According to HSEsol, AlLuO3 perovskite has a calculated smallest direct band-gap energy E_g,dir of 7.87 eV, a D_calc of 8.54 g/cc and a decomposition energy ΔE_d (compound minus competing phases) of -9 meV atom⁻¹. In the lab, it shows a density of 8.34 g/cm³ (perovskite, single crystal).
At the HSE06+D3 level, GaCaCsTe3 [#63] shows a calculated smallest direct band-gap energy E_g,dir of 1.41 eV, a calculated E_g^SOC of 1.24 eV, a D_calc of 4.95 g/cc and a decomposition energy ΔE_d (compound minus competing phases) of 42 meV atom⁻¹.
According to hybrid DFT (HSE06), AcYSe3 [#63] has a calculated smallest direct band-gap energy E_g,dir of 1.88 eV and a calculated E_g^SOC of 1.29 eV.
According to hybrid DFT (HSE06), ZnHoPO [#129] (remark: 4f levels left out) has a calculated smallest direct band-gap energy E_g,dir of 1.99 eV.
At the DFT (r2SCAN) level, TiP2O7 [#176] shows a calculated smallest direct band-gap energy E_g,dir of 3.53 eV.
At the hybrid DFT (HSE06) level, KAu3S2 [P-3m1] shows a calculated smallest direct band-gap energy E_g,dir of 2.76 eV.
According to hybrid DFT (HSE06), MnZnO2 [#141] has a calculated smallest direct band-gap energy E_g,dir of 2.36 eV, a D_calc of 6.12 g/cc and a decomposition energy ΔE_d (compound minus competing phases) of 90 meV atom⁻¹.
According to r2SCAN+rVV10, AlSb [#136] has a calculated smallest direct band-gap energy E_g,dir of 1.24 eV. Measurements on AlSb (sphalerite, F-43m) find a smallest direct gap of 2.38 eV.